We ran r²SCAN with semicore states on an O atom (bonded to 2 In, 1 Ga and 1 Zn at 1.85 to 2.55 Å) in amorphous InGaZnO4 (defect-free, quenched sample 3) (remark: such values missed their lab check; a learned potential made the glass) and found that its quadrupole coupling C_Q of ¹⁷O is 2.85 MHz.